Simulation summary

A free-standing 0.65 nm diameter [100] nanowire of Ta (Im-3m) (6 atoms per repeat, 300 K, current along the wire) was studied in RPBE on rescaled r2SCAN geometries (remark: not checked against measurements), where its Sharvin conductance at a Fermi-level offset of -0.2 eV equals 6.06 G₀, its Sharvin conductance at a Fermi-level offset of -0.1 eV equals 7.14 G₀, its Sharvin conductance at a Fermi-level offset of +0.1 eV equals 7.73 G₀ and its Sharvin conductance at a Fermi-level offset of +0.2 eV equals 8.45 G₀.
Within r²SCAN, the Σ51 (117)[1-10] symmetric tilt grain boundary in fcc Al (remark: this method missed its lab check) is found to have a GBE of 0.605 J m⁻² and a ΔV/A of 0.32 Å.
the gas-phase reaction TaCl4(NEtMe) → TaCl4(NHMe) + C2H4 was studied in transition-state theory on ωB97M-V//PBE0-D3(BJ) (remark: not checked against measurements), where its log10 k∞ (s⁻¹) at 200 °C equals -15.4, its log10 k∞ (s⁻¹) at 300 °C equals -10.3 and its log10 k∞ (s⁻¹) at 400 °C equals -6.6.
Within HSE06, F on O's site in amorphous Ga-Zn oxide (Ga:Zn = 2:1) (at an O site originally bonded to Ga at 1.83 Å, Ga at 1.94 Å, Zn at 2.09 Å) (remark: a learned potential made the glass; not checked against measurements; one site in one model) is found to have an energy of the oxygen vacancy filling reaction with half a molecule of F2 (defect charge 0 unfilled and +1 filled, Fermi level at the conduction band minimum, negative if favoured) of -3.96 eV and an energy of the oxygen vacancy filling reaction with half a molecule of F2 (defect charge +2 unfilled and +1 filled, Fermi level at the conduction band minimum, negative if favoured) of -5.35 eV.
Within HSE06 on r2SCAN geometries, an O atom (bonded to 1 In, 1 Ga and 2 Zn; to 1 In, 1 Ga and 1 Zn without the defect; 2.54 Å from the defect) at interstitial H (charge -1; as H on metal; nearest metals Zn at 1.6 Å, Ga at 1.7 Å, Zn at 3.0 Å, Zn at 3.2 Å and Ga at 3.3 Å) in amorphous-phase InGaZnO4 (remark: such values missed their lab check; a learned potential made the glass; usually not the lowest form at this charge) is found to have a ¹⁷O C_Q of 3.64 MHz.
Cu substituting for Si (CuSi) in 4H-SiC (4H polytype, charge 0, spin 3/2, on the hexagonal site of Si, about C3v symmetry, nucleus: Cu with 4 C at 2.01 to 2.02 Å, part of the defect and with the most spin) was studied in PBEsol on HSE06 geometries (remark: not checked against measurements), where its nuclear quadrupole coupling constant e²qQ/h of ⁶³Cu equals -1.50 MHz.
V_O + 2 Cl near the amorphous SiO2/amorphous InGaZnO4 interface, model 2 (0.5 angstroms inside the InGaZnO4 (amorphous) from interface 1) was studied in HISS (remark: one site in one model; includes a wider rearrangement of the stack; a lower structure may be missing; not checked against measurements), where its energy required to remove 2 Cl as free atoms, with E_F at the VBM of amorphous InGaZnO4 equals -0.10 eV and its binding energy of 2 Cl relative to free atoms (positive = bound), with the Fermi level at midgap of amorphous InGaZnO4 equals 3.45 eV.
an isolated pair of neutral Sc and Y atoms (lowest electronic state found) was studied in scalar-relativistic r2SCAN, where its E(next) − E(lowest) for the electron configurations found at R = 2 Å equals 0.07 eV, its E(next) − E(lowest) for the electron configurations found at R = 2.2 Å equals 0.05 eV and its E(next) − E(lowest) for the electron configurations found at R = 2.4 Å equals 0.02 eV.